bare Nb(110), ordered monolayer of the thiol C8H18S (R-SH → RS* + ½ H2, R = octyl), 3.72 molecules per nm², 2 per cell | optB88-vdW on rev-vdW-DF2 geometries (remark: not checked against measurements) | ΔE_rxn per molecule (vs uncoated surface + gas, negative if favourable): -3.51 eV
bare wurtzite ZnO(10-10), ordered monolayer of the carboxylic acid C9H18O2 (R-COOH → RCOO* + H*, R = octyl, H* on a surface anion), 4.47 molecules per nm², 3 per cell | r2SCAN+rVV10 on rev-vdW-DF2 geometries (remark: not checked against measurements) | ΔE_rxn per molecule (vs uncoated surface + gas, negative if favourable): -2.71 eV